Computed values

* La5Ag3 (#123), (110) face, 10.6 Å thick layer: DFT (r2SCAN) E_surf 0.8 J/m^2
* BaRhCu2 (R-3m), (11-20) surface, 8.5 Å film: SCAN+rVV10 (remark: doubtful: it includes the strain energy of another functional's geometry) E_surf 1.2 J/m^2
* CaLaRh4In2 (#187), (11-20) face, 4.5 Å thick layer: optB88-vdW (remark: doubtful: it includes the strain energy of another functional's geometry) E_surf 1.2 J/m^2
* Fe4Rh5Zn (P4/mmm), (101) surface, 11.6 Å film: DFT (r2SCAN) E_surf 2.5 J/m^2
* YMoN3 (#11), (110) face, 11.9 Å thick layer: r2SCAN+rVV10 E_surf 1.1 J/m^2
* ordered Hg0.6Zn0.4Te (#44), (100) face, 4.5 Å thick layer: optB88-vdW (remark: doubtful: it includes the strain energy of another functional's geometry) E_surf 0.2 J/m^2
* Sc2CrC2 (C2/m), (001) surface, 22.0 Å film: DFT (r2SCAN) E_surf 2.1 J/m^2
* BaSc2As2 (#139), (100) face, 8.8 Å thick layer: PET-OMat-S (machine-learned potential) E_surf 0.8 J/m^2
* Ti3In (#221), (111) face, 11.9 Å thick layer: DFT-PBEsol E_surf 1.9 J/m^2
* Hf4RhPd (Cmmm), (100) surface, 9.2 Å film: DFT (r2SCAN) E_surf 1.9 J/m^2
* La3Rh2NiSn3 (#189), (10-10) face, 19.4 Å thick layer: DFT-PBEsol E_surf 1.2 J/m^2
* ScNi2Sb (#225), (110) face, 4.4 Å thick layer: DFT (r2SCAN) (remark: doubtful: it includes the strain energy of another functional's geometry) E_surf 1.1 J/m^2
* Au2AgCuIn (#160), (11-20) face, 7.4 Å thick layer: hybrid DFT (HSE06) (remark: doubtful: it includes the strain energy of another functional's geometry) E_surf 0.6 J/m^2
* Bi2SbTe (#166), (10-10) face, 4.0 Å thick layer: hybrid DFT (HSE06) (remark: doubtful: it includes the strain energy of another functional's geometry) E_surf 0.3 J/m^2
* Ti2NbCN2 (#107), (100) face, 4.6 Å thick layer: hybrid DFT (HSE06) (remark: doubtful: it includes the strain energy of another functional's geometry) E_surf 3.2 J/m^2
* Ba6NO3F2 (#12), (010) face, 5.9 Å thick layer: SevenNet-0 (machine-learned potential) E_surf 0.3 J/m^2
* BaCaGe (#62), (100) face, 12.7 Å thick layer: WC E_surf 1.0 J/m^2
* TaSn2 (#180), (0001) face, 7.4 Å thick layer: MACE-MPA-0 (machine-learned potential) E_surf 1.0 J/m^2
* SrBiO2Cl (#11), (010) face, 8.4 Å thick layer: r2SCAN+D4 E_surf 0.6 J/m^2
* orthorhombic Pt3Si, (100) face, 11.0 Å thick layer: DFT-PBEsol E_surf 2.0 J/m^2
* MgY2S3 (#139), (100) face, 7.6 Å thick layer: DFT-PBEsol E_surf 1.2 J/m^2
* Ta8Ru (#139), (110) face, 6.9 Å thick layer: MACE-MPA-0 (machine-learned potential) E_surf 2.6 J/m^2
* Fe5Si (P-3m1), (11-20) surface, 3.9 Å film: PET-OMat-S (machine-learned potential) E_surf 2.3 J/m^2
* Ca2Rh (#140), (101) face, 11.5 Å thick layer: SOGGA (remark: doubtful: it includes the strain energy of another functional's geometry) E_surf 0.8 J/m^2
* Y2Cu6Al (#164), (11-20) face, 10.7 Å thick layer: r2SCAN+SOC (remark: doubtful: it includes the strain energy of another functional's geometry) E_surf 1.5 J/m^2
* L12 YPd3, (111) face, 4.7 Å thick layer: PET-OMAD-S (machine-learned potential) E_surf 1.4 J/m^2
* Ag2CuSn (Pmmn), (100) surface, 6.9 Å film: DFT-PBEsol E_surf 0.9 J/m^2
* Sc3RhIn3Sn2 (#189), (10-10) face, 6.3 Å thick layer: HISS (remark: doubtful: it includes the strain energy of another functional's geometry) E_surf 0.9 J/m^2
* L12 MnNi3, (311) face, 5.3 Å thick layer: DFT-PBEsol E_surf 2.8 J/m^2
* YScSe2 (#160), (11-20) face, 9.6 Å thick layer: BEEF-vdW (remark: doubtful: it includes the strain energy of another functional's geometry) E_surf 0.9 J/m^2
* Ga3AlN4 (Cm), (010) surface, 4.7 Å film: DFT (LDA) (remark: doubtful: it includes the strain energy of another functional's geometry) E_surf 2.3 J/m^2
* ordered PbS0.4Se0.2Te0.4 (#44), (010) face, 12.4 Å thick layer: hybrid DFT (HSE06) E_surf 0.1 J/m^2